Calculated properties

When the (11-20) surface of HfSn in R-3m (11.2 Å film) is calculated with DFT (PBEsol), the near-Fermi-level density of states (DOS, window half-width ≈ 0.2 eV) is 0.862 states/eV per atom.
We ran DFT (r2SCAN) on PdSn$_4$ in Ccce (remark: doubtful) and found that its near-Fermi-level density of states (DOS, window half-width ≈ 0.2 eV) is 0.316 states/eV per atom.
We ran DFT (r2SCAN) on an Ag$_2$CuSn(010) slab in P2$_1$/m (slab thickness = 9.1 Å) (remark: doubtful: the k-mesh, or the interpolation on it, may be too coarse) and found that its near-Fermi-level density of states (DOS, window half-width ≈ 0.2 eV) is 0.275 states/eV per atom.
When a Pd$_7$Se$_2$(010) slab in P2$_1$/c (slab thickness = 5.3 Å) is calculated with DFT (r2SCAN), the near-Fermi-level density of states (DOS, window half-width ≈ 0.2 eV) is 0.804 states/eV per atom.
When Cr3S4 in C2/m is calculated with DFT (PBEsol) (remark: not the ground state), the near-Fermi-level density of states (DOS, window half-width ≈ 0.2 eV) is 0.576 states/eV per atom, the spin polarization around the Fermi energy is 1.95 % and the largest on-site spin moment is 2.126 μB. In the lab, Cr3S4 (C2/m) shows an ordered moment of 2.3 μB (monoclinic, for Cr, neutron diffraction).
When a FeB-type hafnium monosilicide(100) slab (slab thickness = 13.6 Å) is calculated with DFT (PBE), the near-Fermi-level density of states (DOS, window half-width ≈ 0.2 eV) is 0.468 states/eV per atom.
We ran DFT (PBEsol) on a (10-10) film of Zr (about 11 Å thick, with Ti for the outermost Zr) and found that its near-Fermi-level density of states (DOS, window half-width ≈ 0.2 eV) is 1.552 states/eV per atom, its spin polarization around the Fermi energy is 13.30 % and its largest on-site spin moment is 0.672 μB.
We ran PW91 on YAg2 in I4/mmm and found that its near-Fermi-level density of states (DOS, window half-width ≈ 0.2 eV) is 0.397 states/eV per atom and its average band velocity magnitude at E$_F$ is 5.845 10⁵ m/s.
When Fe$_2$PtNi in Pmmm is calculated with WC, the near-Fermi-level density of states (DOS, window half-width ≈ 0.2 eV) is 0.603 states/eV per atom, the average band velocity magnitude at E$_F$ is 4.272 10⁵ m/s, the spin polarization around the Fermi energy is -46.34 % and the largest on-site spin moment is 2.780 μB.
When a Mn$_2$FeSn(100) slab in Ama2 (slab thickness = 4.3 Å) is calculated with DFT-LDA, the near-Fermi-level density of states (DOS, window half-width ≈ 0.2 eV) is 1.072 states/eV per atom, the spin polarization around the Fermi energy is -50.99 % and the largest on-site spin moment is 3.784 μB.
We ran rVV10 on a CrWB$_2$(010) slab in Amm2 (slab thickness = 7.6 Å) (remark: doubtful) and found that its near-Fermi-level density of states (DOS, window half-width ≈ 0.2 eV) is 0.709 states/eV per atom.
We ran DFT (PBEsol) on a MnP-type palladium monosilicide(001) slab in Pnma (slab thickness = 6.1 Å) and found that its near-Fermi-level density of states (DOS, window half-width ≈ 0.2 eV) is 0.455 states/eV per atom.
When a bcc gold(110) slab (slab thickness = 6.9 Å) is calculated with PBE+D3(BJ), the near-Fermi-level density of states (DOS, window half-width ≈ 0.2 eV) is 0.296 states/eV per atom.
We ran DFT (PBEsol) on a (111) film of Cr (about 11 Å thick) and found that its near-Fermi-level density of states (DOS, window half-width ≈ 0.2 eV) is 1.005 states/eV per atom.
We ran DFT (PBE) on a body-centered cubic molybdenum(111) slab (slab thickness = 6.4 Å) and found that its near-Fermi-level density of states (DOS, window half-width ≈ 0.2 eV) is 1.096 states/eV per atom.
We ran DFT-LDA on rock-salt HfN in Fm-3m and found that its near-Fermi-level density of states (DOS, window half-width ≈ 0.2 eV) is 0.286 states/eV per atom and its average band velocity magnitude at E$_F$ is 11.55 10⁵ m/s.
When a Fe$_3$Sn(0001) slab in P6$_3$/mmc (slab thickness = 6.4 Å) is calculated with DFT (r2SCAN) (remark: doubtful), the near-Fermi-level density of states (DOS, window half-width ≈ 0.2 eV) is 0.835 states/eV per atom and the spin polarization around the Fermi energy is -59.73 %.
When the (001) surface of Fe2GeSi in P21 (4.5 Å film) is calculated with DFT (PBEsol), the near-Fermi-level density of states (DOS, window half-width ≈ 0.2 eV) is 0.725 states/eV per atom, the spin polarization around the Fermi energy is -32.08 % and the largest on-site spin moment is 1.995 μB.
We ran DFT (r2SCAN) on a marcasite-type chromium diantimonide(010) slab (slab thickness = 3.4 Å) (remark: not the ground state) and found that its near-Fermi-level density of states (DOS, window half-width ≈ 0.2 eV) is 0.658 states/eV per atom, its spin polarization around the Fermi energy is 6.91 % and its largest on-site spin moment is 3.931 μB.
We ran revPBE on a β-niobium subnitride(10$\bar{1}$0) slab (slab thickness = 18.2 Å) and found that its near-Fermi-level density of states (DOS, window half-width ≈ 0.2 eV) is 0.567 states/eV per atom.
We ran r²SCAN+rVV10 on a film, in (110) orientation, of cobalt monoaluminide (approximately 10 Å thick, with Hf on the outermost Al sites) and found that its near-Fermi-level density of states (DOS, window half-width ≈ 0.2 eV) is 0.764 states/eV per atom.
When a MgZrSb$_2$(11$\bar{2}$0) slab in R$\bar{3}$m (slab thickness = 8.1 Å) is calculated with DFT (PBEsol) (remark: doubtful), the near-Fermi-level density of states (DOS, window half-width ≈ 0.2 eV) is 0.304 states/eV per atom.
We ran rev-vdW-DF2 on a 2D form of ordered FeS$_{0.5}$Se$_{0.5}$ in P4mm (1 ML) and found that its near-Fermi-level density of states (DOS, window half-width ≈ 0.2 eV) is 0.603 states/eV per atom.
We ran DFT (PBEsol) on a Pt$_2$Al$_3$(10$\bar{1}$0) slab in P$\bar{3}$m1 (slab thickness = 3.6 Å) and found that its near-Fermi-level density of states (DOS, window half-width ≈ 0.2 eV) is 0.537 states/eV per atom.